Compound; System; Functional; Remark; net per-cycle Si growth at 100 °C [atoms/nm²]; net per-cycle Ti growth at 100 °C [atoms/nm²]
two-step thermal ALD of TiSi2 (Ti(C6H6)2 → SiH2Cl2) on the Si-terminated (021) face of C49-TiSi2 (axis convention a < c < b); doses: 10 Pa for 2 s then 100 Pa for 10 s, with 5 s purges; a mean-field microkinetic model on r²SCAN+rVV10//rev-vdW-DF2 (worse than guessing on published processes); "this model missed its lab check; growth from the precursor alone may be false; the model has no sink for the precursor's carbon, so any that stays limits growth; some by-products' volatility is assumed; no growth of TiSi2, with solid SiC favoured; that may be false, as this functional puts deposition too far uphill; the lack of growth may be false, as a ligand can't leave in the model"; 0.00; 0.00